Calculated properties

Calculations on CoAu3Al6 (P3m1) with r2SCAN meta-GGA yield a calculated energy gap including spin-orbit interaction of 0.00 eV.
Calculations on LaMg8Ir4 (I4/mmm) with r2SCAN meta-GGA yield a calculated energy gap including spin-orbit interaction of 0.00 eV.
With r2SCAN meta-GGA, we obtain for PbAl3(BO3)4 (R32) a calculated energy gap including spin-orbit interaction of 0.00 eV.
With HSE06 hybrid DFT, we obtain for Bi2Ta6O19 (P63/mcm) a calculated energy gap including spin-orbit interaction of 0.00 eV.
Calculations on CaBi2TeO8 (Cmmm) with HSE06 hybrid DFT yield a calculated energy gap including spin-orbit interaction of 0.00 eV.
Calculations on Ga2GeSb (I-42d) with r2SCAN+rVV10 yield a calculated energy gap including spin-orbit interaction of 0.00 eV.
With r2SCAN+rVV10, we obtain for Ba2GaTeSe5 (Cmc2_1) a calculated energy gap including spin-orbit interaction of 0.00 eV.
Calculations on BaAgSn2S6 (C2/c) with HSE06 hybrid DFT yield a calculated energy gap including spin-orbit interaction of 0.00 eV.
With r2SCAN+rVV10, we obtain for TaNTe (R-3m) a calculated energy gap including spin-orbit interaction of 0.00 eV.
With HSE06 hybrid DFT, we obtain for Pd2Bi2Te (Cmc2_1) a calculated energy gap including spin-orbit interaction of 0.00 eV.
With r2SCAN meta-GGA, we obtain for La4NiIr2 (C2/m) a calculated energy gap including spin-orbit interaction of 0.00 eV.
With HSE06 hybrid DFT, we obtain for La3RhSn2 (Pnma) a calculated energy gap including spin-orbit interaction of 0.00 eV.
Calculations on Ca2AgAu4Si3 (P-4m2) with r2SCAN meta-GGA yield a calculated energy gap including spin-orbit interaction of 0.00 eV.
With r2SCAN meta-GGA, we obtain for Sr2Pd2Sn3 (C2/m) a calculated energy gap including spin-orbit interaction of 0.00 eV.
With r2SCAN meta-GGA, we obtain for Y2Pt6P (R-3m) a calculated energy gap including spin-orbit interaction of 0.00 eV.
With HSE06 hybrid DFT, we obtain for Ba3Bi5 (Fdd2) a calculated energy gap including spin-orbit interaction of 0.00 eV.
Calculations on InSn2S4 (Cmmm) with r2SCAN meta-GGA yield a calculated energy gap including spin-orbit interaction of 0.00 eV.
With r2SCAN meta-GGA, we obtain for Ca3TaNb2N6 (C2/m) a calculated energy gap including spin-orbit interaction of 0.00 eV.
With r2SCAN+rVV10, we obtain for CdSnSbAs (Cc) a calculated energy gap including spin-orbit interaction of 0.00 eV.
Calculations on CsCuI2Cl6 (P-1) with r2SCAN+rVV10 yield a calculated energy gap including spin-orbit interaction of 0.00 eV.
With r2SCAN+rVV10, we obtain for Ba4AuSe3 (Pm-3m) a calculated energy gap including spin-orbit interaction of 0.00 eV.
Calculations on WP4 (C2/c) with HSE06 hybrid DFT yield a calculated energy gap including spin-orbit interaction of 0.00 eV.
With HSE06 hybrid DFT, we obtain for Ca3Sn2N2 (P2_1/m) a calculated energy gap including spin-orbit interaction of 0.00 eV.
Calculations on AgSnSb (F-43m) with HSE06 hybrid DFT yield a calculated energy gap including spin-orbit interaction of 0.00 eV.
Calculations on HfTa5Mn4 (P4/mmm) with r2SCAN meta-GGA yield a calculated energy gap including spin-orbit interaction of 0.00 eV.
With r2SCAN meta-GGA, we obtain for Mg3Pt2Si4 (C2/m) a calculated energy gap including spin-orbit interaction of 0.00 eV.
With r2SCAN meta-GGA, we obtain for Au2InSn3 (Ibam) a calculated energy gap including spin-orbit interaction of 0.00 eV.
Calculations on MoTe2 (C2/m) with HSE06 hybrid DFT yield a calculated energy gap including spin-orbit interaction of 0.00 eV. As measured, MoTe2 (2H) has a band gap of 1.0 eV (indirect).
With r2SCAN meta-GGA, we obtain for La3Pt4Ga2 (C2/m) a calculated energy gap including spin-orbit interaction of 0.00 eV.
Calculations on Pd2Sn8Sb (P1) with r2SCAN meta-GGA yield a calculated energy gap including spin-orbit interaction of 0.00 eV.
Calculations on AuSn2P (R3m) with HSE06 hybrid DFT yield a calculated energy gap including spin-orbit interaction of 0.00 eV.
Calculations on Sc5Sn4 (P6_3/mcm) with r2SCAN meta-GGA yield a calculated energy gap including spin-orbit interaction of 0.00 eV.